First-principles data

| compound | space group | system | method | VBM depth below vacuum [eV] |
|---|---|---|---|---|
| Sb2 Te3 | R-3m, rhombohedral | 2D sheet, 2 layers thick | PBE+D3(BJ) | 4.68 |
| Br1 Cl1 K2 (110) surface | P4/mmm, tetragonal | 6.6 Å thick film | HSE06@PBE | 7.05 |